First-principles data

| crystal | space group | case | method | remark | largest host-atom relaxation distance [Å] |
|---|---|---|---|---|---|
| VFe2N3 | P3m1 | neutral C interstitial defect (C_i), cell size N_atoms = 24 | DFT-PBEsol | doubtful | 0.651 |